crystal	symmetry	case	theory	remark	result
rutile TiO<sub>2</sub>	-	Ti vacancy, charge 0, spin 1, about C1 symmetry, nucleus: Ti with 6 O at 1.75 to 2.41 Å, 3.12 Å from the atom with the most spin	HSE06	the state is in doubt	isotropic HFCC of titanium-47 -0.37 MHz; dipolar hyperfine constant T for ⁴⁷Ti (A∥ = a<sub>iso</sub> + 2T) -0.65 MHz; quadrupole coupling constant eQV_zz/h for titanium-47 46.5 MHz; η<sub>Q</sub> 0.70; Voronoi spin population of the atom 0.007 electrons; p-orbital spin population in the atom's PAW sphere 0.003 electrons
tetragonal SrTiO<sub>3</sub>	I4/mcm	Ti vacancy, charge -1, spin 1/2, about C1 symmetry, nucleus: Ti with 6 O at 1.78 to 2.39 Å, 3.39 Å from the atom with the most spin	HSE06	this charge is never the stable one; the state is in doubt; some of the distortion may be the host's own	isotropic HFCC of titanium-47 -0.36 MHz; dipolar hyperfine constant T for ⁴⁷Ti (A∥ = a<sub>iso</sub> + 2T) -0.90 MHz; quadrupole coupling constant eQV_zz/h for titanium-47 41.5 MHz; η<sub>Q</sub> 0.13; Voronoi spin population of the atom 0.005 electrons; p-orbital spin population in the atom's PAW sphere 0.002 electrons
4H-SiC	-	Ti–vacancy defect pair (Ti<sub>Si</sub>–V<sub>C</sub>), 4H polytype, charge -1, spin 1/2, on the hexagonal site of C and the quasi-cubic site of Si, about Cs symmetry, nucleus: Ti with 3 C at 2.07 to 2.19 Å and 1 Si at 2.63 Å, part of the defect and with the most spin	PBEsol on HSE06 geometries	transition-metal guests' couplings missed their lab check; much of the isotropic part may be the PAW potential's error; the orbital term is left out, and may be large	isotropic HFCC of titanium-47 0.30 MHz
baddeleyite (ZrO<sub>2</sub>)	-	substitutional Ti on the Zr site, charge -2, spin 1, about C1 symmetry, nucleus: Ti with 7 O at 2.15 to 2.35 Å, part of the defect and with the most spin	HSE06	transition-metal guests' couplings missed their lab check; much of the isotropic part may be the PAW potential's error; the orbital term is left out, and may be large	isotropic HFCC of titanium-47 39.7 MHz
monoclinic HfZrO<sub>4</sub>	Pc	substitutional Ti on the Hf site, polar orthorhombic phase, Hf and Zr in alternate (001) planes, charge +2, spin 1, about C1 symmetry, nucleus: Ti with 7 O at 1.90 to 2.21 Å, part of the defect, 2.21 Å from the atom with the most spin	DD-PBE0 on HSE06 geometries	transition-metal guests' couplings missed their lab check; a lower, rearranged state exists; much of the isotropic part may be the PAW potential's error; the orbital term is left out, and may be large	isotropic HFCC of titanium-47 3.33 MHz
wurtzite GaN	P63mc	interstitial Ti, charge +2, spin 1, about C3v symmetry, nucleus: Ti with 6 N at 2.12 to 2.34 Å and 6 Ga at 2.34 to 2.65 Å, part of the defect and with the most spin	HSE06	transition-metal guests' couplings missed their lab check; much of the isotropic part may be the PAW potential's error; the orbital term is left out, and may be large	isotropic HFCC of titanium-47 31.0 MHz
monoclinic HfO<sub>2</sub>	P2<sub>1</sub>/c	substitutional Ti on the Hf site, charge -1, spin 1/2, about C1 symmetry, nucleus: Ti with 7 O at 2.03 to 2.32 Å, part of the defect and with the most spin	r2SCAN on HSE06 geometries	transition-metal guests' couplings missed their lab check; much of the isotropic part may be the PAW potential's error; the orbital term is left out, and may be large; in a test radical the isotropic part was over 25% off the all-electron value	isotropic HFCC of titanium-47 24.2 MHz
β-Si3N4	P63/m	Ti on Si's site next to interstitial H, charge 0, spin 1/2, about Cs symmetry, nucleus: Ti with 5 N at 1.91 to 2.54 Å and 1 H at 2.32 Å, part of the defect and with the most spin	PBEsol on HSE06 geometries	transition-metal guests' couplings missed their lab check; much of the isotropic part may be the PAW potential's error; the orbital term is left out, and may be large	isotropic HFCC of titanium-47 29.2 MHz